PET-OMAD-S (machine-learned potential) run on tetragonal Pb2SnS2Te [#107] finished: ΔHf = -0.40 eV atom⁻¹
PET-OMAD-S (machine-learned potential) run on hexagonal GaVC2 [#186] finished: ΔHf = 0.41 eV atom⁻¹
r2SCAN run on tetragonal Fe6Al2C [#123] (remark: doubtful: it includes the strain energy of another functional's geometry) finished: ΔHf = -0.05 eV atom⁻¹
PBE run on rhombohedral AlBiFe2O6 [#146] finished: ΔHf = -1.59 eV atom⁻¹
PET-OMat-S (machine-learned potential) run on tetragonal Ba2CdSnH8 [#99] (remark: doubtful: it includes the strain energy of another functional's geometry) finished: ΔHf = -0.12 eV atom⁻¹
PBE run on monoclinic YScTi2O7 [#5] (remark: doubtful: it includes the strain energy of another functional's geometry) finished: ΔHf = -3.31 eV atom⁻¹
MACE-MPA-0 (machine-learned potential) run on tetragonal rutile SnO2 finished: ΔHf = -1.82 eV atom⁻¹; vs measured: formation enthalpy -581 kJ/mol (cassiterite, 298 K)
PBE run on trigonal Fe3Co4Ni2Sn3 [#164] finished: ΔHf = -0.01 eV atom⁻¹